MACE-MPA-0 (machine-learned potential) gives Fe9AlZn2 (P-3m1) a bulk modulus of 156 GPa.
PET-OMat-S (machine-learned potential) gives Mn3Fe2RuNi3Ga3 (Imm2) a transverse speed of sound in a polycrystal of 3.001 km/s and an elastic Debye temperature of 433.7 K.
PBEsol predicts that SrMg2F6 (P-31m) has a static dielectric constant of 6.2.
MACE-MPA-0 (machine-learned potential) predicts that Ag2HgCl2Br2 (C2) (+3.38% shear strain between [001] and [010]) has an energy relative to the unstrained cell of 0.688 meV/atom and a shear stress of 0.197 GPa.
SCAN predicts that Cu4SnSiS6 (Cm) (remark: doubtful: it includes the strain energy of another functional's geometry) has a formation energy of -0.48 eV per atom.
PBEsol predicts that Na2Mg2SbP (P4mm) (1:1 superlattice) (remark: doubtful) has a mean electronic relative permittivity of 8.408 and a long-wavelength refractive index (mean over directions) of 2.900.
WC gives ZrTiPd2Cu2In2 (P-4m2) a density of states within about 0.2 eV of the Fermi level of 0.478 states/eV per atom.
Experiment gives MnPd (CuAuI type, P4/mmm) an ordered moment of 4.4 μB (for Mn, 298 K, neutron diffraction). HISS predicts that CuAu-I-type MnPd has a density of states within about 0.4 eV of the Fermi level of 0.228 states/eV per atom and a largest spin moment on one atom of 4.611 μB.
PET-OMAD-S (machine-learned potential) predicts that V3WRu2 (P4/mmm) has a shear modulus (Hill average) of 95.02 GPa, a Young's modulus (Hill average) of 252.7 GPa, an elastic constant C11 of 365.4 GPa, an elastic constant C12 of 197.7 GPa, an elastic constant C13 of 178.1 GPa and an elastic constant C33 of 386.6 GPa.
In experiments on unstrained MnO (Fm-3m), the ordered moment is 4.8 μB (for Mn). r2SCAN0 gives MnO (Cmc21) ((001) in-plane biaxial strain of -2%) a largest spin moment on one atom of 4.246 μB, an energy relative to the unstrained cell of 4.823 meV/atom and a mean in-plane stress, positive in tension of -2.993 GPa.
PET-OMAD-S (machine-learned potential) gives LaScSi (I4/mmm) an elastic constant C44 of 6.99 GPa, a Poisson's ratio (Hill average) of 0.332, a longitudinal speed of sound in a polycrystal of 4.629 km/s, a transverse speed of sound in a polycrystal of 2.324 km/s and an elastic Debye temperature of 267.8 K.
SG4 predicts that K2CdSnS4 (C2) (remark: doubtful: it includes the strain energy of another functional's geometry) has a formation energy of -0.80 eV per atom.
r2SCAN predicts that LaYCu2Al6 (Amm2) (constrained to the LaYCu2In6 lattice) has a mean distance to the nearest neighbour of 2.760 Å and a mean distance from the Al site to its first shell of neighbours of 2.620 Å.
PBEsol gives Al3P2As (Imm2) ((001) in-plane biaxial strain of +1.6%) (remark: without LO-TO splitting) a highest zone-center phonon of 424 cm⁻¹.
optB88-vdW predicts that Cd3Hg2SeTe4 (R3m) (remark: doubtful: it includes the strain energy of another functional's geometry) has a formation energy of -0.28 eV per atom.
r2SCAN-L gives ordered CaGe0.5Si0.5 (Amm2) a formation energy of -0.64 eV per atom.
HSE06 predicts that LaSnC (P4/nmm) has a density of states within about 0.2 eV of the Fermi level of 0.481 states/eV per atom.
In the lab, CdSiP2 (chalcopyrite, I-42d) at ambient pressure shows a band gap of 2.2 eV (298 K). HSE06 gives CdSiP2 chalcopyrite (1 GPa) a calculated band gap of 2.00 eV.
r2SCAN gives A15 Ti3Ir (Pm-3n) a lowest optical phonon at the zone centre (negative if imaginary) of 97.80 cm⁻¹.
HSE06 gives Co2ZnPb (Immm) a calculated band gap of 0.00 eV.
HSE06 gives SrIrCuZn (R3m) a volume of 21.5 Å³ per atom.
GW (G0W0 from HSE06) predicts that Ba2LaTaO6 (R-3) has a calculated band gap of 5.61 eV.
LDA (VWN) gives AlPS2Se2 (P1) a calculated smallest direct gap of 1.973 eV.
PBEsol predicts that Zn2AsBr (I-42d) has a hole mass (harmonic mean over directions) of 0.675 m_e, a shear modulus (Hill average) of 16.61 GPa, a Young's modulus (Hill average) of 44.12 GPa, an elastic constant C11 of 53.39 GPa and an elastic constant C12 of 37.14 GPa.
HSE06 gives Zr3Te (P4/mmm) a calculated band gap of 0.00 eV.
Measurements on As2O3 (phase not stated) find a band gap of 4.0 eV (approximate value). HSE06+D3 gives As2O3 (R3m) a calculated band gap of 4.53 eV.
r2SCAN gives NiPt3Si8 (Pm-3m) a density of states within about 0.4 eV of the Fermi level of 0.278 states/eV per atom and a highest zone-centre vibration of the computed cell of 416.2 cm⁻¹.
HSE06 gives TiNb3C4 (Pm-3m) a volume of 10.8 Å³ per atom.
r2SCAN predicts that ordered Cs1.5Rb0.5S (P-4m2) (0.5 GPa) has a lowest optical phonon at the zone centre (negative if imaginary) of 41.26 cm⁻¹, a mean electronic relative permittivity of 3.249, a long-wavelength refractive index (mean over directions) of 1.802 and a birefringence (extraordinary less ordinary index) of 0.000.
PBEsol predicts that OsBi2 (Pnnm) has a volume of 23.8 Å³ per atom.
HSE06 gives Ti5Si (R32) a formation energy of -0.33 eV per atom.
r2SCAN gives Ti3CuZn2 (P4/mmm) a lattice constant a of 2.793 Å, a lattice constant c of 11.52 Å, a density of 6.245 g/cm³ and a mean distance to the nearest neighbour of 2.740 Å.